r²SCAN+U predicts that triclinic FeVO4 (P-1) has a magnetization M of 0.00 μB per atom.